First-principles data

gas-phase reaction BMe(NMe2)2 → B(NMe2)2 + Me
functional: PBE0-D3(BJ)
R(B-C_LG) in the reactant, LG = leaving group: 1.588 Å
overall Wiberg-Mayer bond order between the leaving ligand and the rest of the complex: 0.98
relaxed stretching force constant of the bond being broken: 347 N/m
QTAIM charge of the leaving ligand in the reactant: -0.67 e
electronic dissociation energy to frozen fragments: 477 kJ/mol